Computed values

PBE0@PBE gives K2S3(100) surface [Cmc2_1] (film 14.7 angstroms in thickness) a CBM depth below vacuum of 2.7 eV.